MnPd3Co3Pt (P4mm), on the lattice of MnFe3Co3Pt / TM / DOS near EF (about ±0.2 eV): 0.878 states/eV per atom / spin polarization near EF: -39.70 % / largest on-site spin moment: 3.236 Bohr magnetons
Ba4Au2SbP (P2/m, No. 10) / DFT-r2SCAN / B0: 25 GPa
NbCo7 (Fm-3m, No. 225) / RPA@PBEsol (remark: doubtful: it includes the strain energy of another functional's geometry) / ΔEf: 0.1 eV atom⁻¹
Sc3Cu4 (I4/mmm, No. 139) / HSE03 / V/N: 17 Å³ per atom
K2WCl4I2 (I4/mmm, No. 139) / DFT (LDA) / DOS near EF (about ±0.2 eV): 0.940 states/eV per atom
BeCu2SiS4 (Aem2, No. 39) / DFT-PBEsol / CBM effective mass: 0.46 m₀
AgAlGeS4 (I-4), +1% uniaxial strain along [001] / DFT-PBEsol / onset energy of strong light absorption (abs. coeff. 10/μm): 2.422 eV / reflectance at 589 nm: 25.89 % / RI at 589 nm: 3.071 / extinction coefficient k at 589 nm: 0.017 / RI at 193 nm: 2.244 / extinction coefficient k at 193 nm: 1.767
Al4CO4 (Cmc21) / MGGAC / onset energy of strong light absorption (abs. coeff. 10/μm): 6.053 eV / reflectance at 589 nm: 7.479 % / RI at 589 nm: 1.753 / extinction coefficient k at 589 nm: 0.000 / RI at 193 nm: 2.173 / extinction coefficient k at 193 nm: 0.232; vs observed: Al4CO4 (orthorhombic): refractive index 2.01 (at 589 nm, greatest principal value)